{"compound": "Cs5TlSc2(BO3)4", "space_group": "P1", "method": "DD-r2SCANH with spin-orbit coupling", "DD-r2SCANH minimum direct gap minus fundamental gap [eV]": 0.06}
{"compound": "tetragonal Be4AlAsSe4", "space_group": "#82", "method": "DD-r2SCANH with spin-orbit coupling", "DD-r2SCANH minimum direct gap minus fundamental gap [eV]": 0.36}